Simulation summary

potassium tantalum fluoride KTaF<sub>6</sub> [P4<sub>2</sub>/mcm, No. 132] / hybrid DFT (HSE06) / computed energy band gap: 8.7 eV
Mo<sub>4</sub>Nb intermetallic [I4/m, No. 87], on the lattice of Mo4Cr / DFT (PBEsol) / computed energy band gap: 0.0 eV